formula  space group  theory  result
Mg10(CN2)9Cl2  P-3m1  r²SCAN+rVV10  exfoliation energy 15.2 meV/Å²
indium gallium sulfide InGaS3  No. 159  r²SCAN+rVV10  exfoliation energy 17.3 meV/Å²
HAsO3  C2/c  r²SCAN+D4  exfoliation energy 53.7 meV/Å²
La6Ge6V5S22  No. 2  r²SCAN+rVV10  exfoliation energy 33.7 meV/Å²; exfoliation energy without the dispersion term 15.0 meV/Å²
cobalt ruthenium oxide Co2RuO6  No. 148  r²SCAN+rVV10  exfoliation energy 24.6 meV/Å²
vanadium monotelluride  No. 129  r²SCAN+rVV10  exfoliation energy 21.0 meV/Å²; exfoliation energy without the dispersion term 5 meV/Å²
Mn3H13P7O17  P1  r²SCAN+U+rVV10  exfoliation energy 6.1 meV/Å²
uranium(IV) phosphite  No. 164  r²SCAN+rVV10  exfoliation energy 17.6 meV/Å²